GGA-PBE run on La₂Os₂Br in #166 finished: ρ_calc = 8.86 g/cm3, E_coh = 6.03 eV/atom, D(EF) = 0.98 per eV per atom